DFT results

Q: What does HSE06 on r2SCAN geometries give for an O atom (bonded to 3 Ga; 3.25 Å from the defect) at an O vacancy (charge +2; the missing O was bonded to 3 Ga; nearest metals Ga at 2.4 Å, Ga at 2.4 Å, Ga at 3.0 Å, Ga at 3.2 Å and Ga at 3.5 Å) in amorphous Ga2O3 (remark: such values missed their lab check; a learned potential made the glass; includes a lasting rearrangement of the glass)?
A: The oxygen-17 quadrupolar coupling C_Q is 5.71 MHz.

Task: estimate the LAK on r2SCAN geometries result for an O atom (of a hydroxyl; neighbours Ga at 1.85 Å (which has 4 O), In at 2.22 Å (5 O); H at 0.983 Å; 0.98 Å from the defect) at interstitial H (charge -1; as a hydroxyl; nearest metals Ga at 2.3 Å, In at 2.6 Å, Zn at 3.0 Å, Ga at 3.1 Å and In at 3.1 Å) in low-density amorphous InGaZnO₄ (4.75 g/cm³) (remark: such values missed their lab check; a learned potential made the glass; metals trap two of the electrons, and in HSE06 such forms are almost never as stable as charge +1; the sign means little, as η is near 1).
Answer: oxygen-17 quadrupolar coupling C_Q 6.15 MHz and quadrupole asymmetry parameter η 0.93

Task: estimate the r2SCAN result for an O atom (bonded to 4 In; 3.91 Å from the defect) at interstitial H (charge +1; as a hydroxyl; nearest metals In at 2.4 Å, Ga at 2.6 Å, In at 2.7 Å, In at 2.9 Å and Ga at 3.2 Å) in amorphous ternary oxide containing indium and gallium in a mole ratio of 3 to 1 (remark: such values missed their lab check; a learned potential made the glass).
Answer: oxygen-17 quadrupolar coupling C_Q 2.08 MHz and quadrupole asymmetry parameter η 0.35

Q: What does r2SCAN give for an O atom (bonded to 2 In and 2 Zn; 2.94 Å from the defect) at an O vacancy holding one H (charge -1; as H on metal; the missing O was bonded to 1 In and 3 Zn; nearest metals Zn at 1.9 Å, Zn at 2.0 Å, Zn at 2.1 Å, In at 2.1 Å and Zn at 3.0 Å) in amorphous ternary oxide containing indium and zinc in a mole ratio of 1 to 3 (remark: such values missed their lab check; a learned potential made the glass; it may ionize in a larger cell; metals trap two of the electrons, and in HSE06 such forms are almost never as stable as charge +1)?
A: The oxygen-17 quadrupolar coupling C_Q is -3.51 MHz and the quadrupole asymmetry parameter η is 0.25.

Task: estimate the LAK on r2SCAN geometries result for an O atom (of a hydroxyl; neighbours Ga at 1.88 Å (which has 4 O), Zn at 2.03 Å (3 O), In at 2.30 Å (6 O); H at 1.033 Å; 1.03 Å from the defect) at interstitial H (charge -1; as a hydroxyl; nearest metals Ga at 2.3 Å, Zn at 2.4 Å, Zn at 2.5 Å, Ga at 2.6 Å and In at 2.8 Å) in a-In–Ga–Zn–O with cation ratio In:Ga:Zn = 1:1:2 (remark: such values missed their lab check; a learned potential made the glass; metals trap two of the electrons, and in HSE06 such forms are almost never as stable as charge +1; includes a lasting rearrangement of the glass).
Answer: oxygen-17 quadrupolar coupling C_Q -3.16 MHz and quadrupole asymmetry parameter η 0.24

Task: estimate the LAK on r2SCAN geometries result for an O atom (bonded to 2 Ga and 2 Zn; 2.86 Å from the defect) at an O vacancy (charge 0; the missing O was bonded to 3 Ga; nearest metals Ga at 1.4 Å, Ga at 1.6 Å, Ga at 3.3 Å, Zn at 3.3 Å and Zn at 3.3 Å) in a-In–Ga–Zn–O with cation ratio In:Ga:Zn = 1:3:2 (remark: such values missed their lab check; a learned potential made the glass).
Answer: oxygen-17 quadrupolar coupling C_Q 2.91 MHz

Task: estimate the LAK on r2SCAN geometries result for an O atom (bonded to 3 In and 1 Zn at 1.97 to 2.28 Å) in a-In–Ga–Zn–O with cation ratio In:Ga:Zn = 4:1:1 (sample 4, generated by quenching, no defect introduced) (remark: such values missed their lab check; a learned potential made the glass).
Answer: oxygen-17 quadrupolar coupling C_Q 1.31 MHz

Q: What does HSE06 on r2SCAN geometries give for an O atom (bonded to 1 Ga and 3 Zn at 1.90 to 2.08 Å) in amorphous In-Ga-Zn oxide (In:Ga:Zn = 2:1:2) (defect-free, quenched sample 1) (remark: such values missed their lab check; a learned potential made the glass)?
A: The oxygen-17 quadrupolar coupling C_Q is -2.63 MHz.